## Ni₄AgIn (#216)
r2SCAN meta-GGA results
d(log moment)/d(log volume): 4.95
B: 156 GPa

## CuCr₄S₈ (#216)
r2SCAN meta-GGA results
d(log moment)/d(log volume): 0.72
B: 69.7 GPa